Within rev-vdW-DF2, an ordered monolayer of the phosphonic acid C11H25O3P (R-PO(OH)2 → RPO3H* + ½ H2, R = undecyl) on bare Ni(111) (4.81 molecules per nm², 1 per cell) (remark: this kind of calculation missed its lab check; such tilts were far too large) is found to have a tilt of the tails from the surface normal of 21 degrees.

Within rev-vdW-DF2, an ordered monolayer of the carboxylic acid C5H10O2 (R-COOH → RCOO* + ½ H2, R = butyl) on clean rhenium (0001) surface (5.08 molecules/nm², 1 per cell) (remark: this kind of calculation missed its lab check; such tilts were far too large) is found to have a tilt of the tails from the surface normal of 33 degrees.

An ordered monolayer of the thiol C12H23F3S (R-SH → RS* + H*, R = 12,12,12-trifluorododecyl, H* on a surface anion) on unmodified AlN (10-10) surface (3.24 molecules/nm², 1 per cell) was studied in rev-vdW-DF2 (remark: this kind of calculation missed its lab check; such tilts were far too large), where its tilt of the tails from the surface normal equals 52 degrees.

An ordered monolayer of the phosphonic acid C11H26NO3P (R-PO(OH)2 → RPO3H* + ½ H2, R = 11-aminoundecyl) on clean platinum (111) surface (5 molecules/nm², 1 per cell) was studied in rev-vdW-DF2 (remark: this kind of calculation missed its lab check; such tilts were far too large; includes a rearrangement of the surface), where its tilt of the tails from the surface normal equals 33 degrees.

An ordered monolayer of the carboxylic acid C5H10O2 (R-COOH → RCOO* + H*, R = butyl, H* on a surface anion) on bare rutile GeO2(110) (2.8 molecules/nm², 1 per cell) was studied in rev-vdW-DF2 (remark: this kind of calculation missed its lab check; sensitive to the slab's thickness; such tilts were far too large), where its tilt of the tails from the surface normal equals 84 degrees.

Within rev-vdW-DF2, an ordered monolayer of the amine C8H19N (R-NH2 → RNH2*, R = octyl) on clean palladium (111) surface (3.81 molecules/nm², 1 per cell) (remark: this kind of calculation missed its lab check; r2SCAN+rVV10's magnetism here may be an artefact; such tilts were far too large) is found to have a tilt of the tails from the surface normal of 49 degrees.

An ordered monolayer of the alcohol C10H5F17O (R-OH → RO* + H*, R = 1H,1H,2H,2H-perfluorodecyl, H* on a surface anion) on bare rutile SnO2(110) (2.33 molecules/nm², 1 per cell) was studied in rev-vdW-DF2 (remark: this kind of calculation missed its lab check; sensitive to the slab's thickness; such tilts were far too large), where its tilt of the tails from the surface normal equals 54 degrees.